Simulation summary

Compound	Space group	observed	Method	Static relative permittivity
Sc2(CN2)3	R32	-	r2SCAN	11.1
wurtzite TeZn	-	TeZn (zincblende, F-43m): static permittivity 10.4	r2SCAN	10.2
F4Pb	I4/mmm	-	r2SCAN	9.4
CaF6Pb2	Immm	-	r2SCAN	19.1
Cl3LiRa	I4/mcm	-	r2SCAN	13.1
AuRa2Sb	Fm-3m	-	r2SCAN	23.9
ordered Ga0.5Al0.5Sb	P-4m2	-	HSE06	13.1
AgLuTe2	P3m1	-	r2SCAN	15.4